DFT results

[LDA] YRu₄Sn₆ (I4̄2m): mean density of states in a window of roughly ±0.4 eV centred on EF = 0.588 states/eV per atom
[r²SCAN] Zr₂CoSi (Pmc2₁), (010) face, film 10.6 angstroms in thickness: average nearest-neighbour interatomic distance = 2.493 angstrom, geometric slab thickness excluding atomic radii = 9.249 angstrom, smallest interatomic separation = 2.242 angstrom
[HISS] Fe₂Pt₂Ni₅, (100)-oriented film, film thickness ~12 Å, plane indexed on the ordered lattice, Pd replacing the outermost Ni atoms: net magnetic moment μ = 1.08 μB/atom
[r2SCAN+D3(BJ)] SiTe2 (P21/c): average volume per atom = 33.7 Å3/atom
[GGA-PBEsol] TaPd₁₁Sn₄ (P4/mmm), middle one of the dopant pairs: energy of the pair relative to the two isolated defects = -0.038 eV
[BLYP] In₆GaBi₂, (001)-oriented film, roughly 8 angstroms thick, using the ordered phase's crystallographic axes: work function φ = 3.33 eV
[HSE] CoNi₃Cu₂ (P3̄m1), (0001) face, film 12.2 angstroms in thickness (remark: doubtful: it includes the strain energy of another functional's geometry): surface energy per unit area = 1.50 J/m2
[LDA] ordered Sr₀.₅Ca₀.₅Ag, (110)-oriented film, approximately 11 Å thick, with Ba on the outermost Ca sites: work function φ = 1.21 eV
[GGA-PBEsol] MnTe₂ (Pa3̄), (001) face, film 6.3 angstroms in thickness: computed band gap Eg = 0.00 eV
[r2SCAN+D4] Li2Ba2SbBi (P-6m2), (11-20) surface, 4.9 Å film: ionization potential = 2.84 eV
[HSE] W₄MoGe₅Si₅ (P1), Al incorporated on the Ge sublattice (next to 2 Ge, 3 Si and 5 W), 1 of 10 replaced: mean density of states in a window of roughly ±0.4 eV centred on EF = 0.162 states/eV per atom
[r2SCAN+D3(BJ)] Li2HfBr6 (P-31m), sheet, 1 layer: ionization potential = 7.60 eV